{"compound": "monoclinic nickel platinum boride (Ni5PtB6)", "space_group": "Cm", "method": "HSE06 hybrid DFT", "theoretical bandgap energy [eV]": 0.0}
{"compound": "monoclinic lithium lanthanum bismuth sulfide (Li2LaBiS4)", "space_group": "P2/m", "method": "HSE06 hybrid DFT", "theoretical bandgap energy [eV]": 2.4}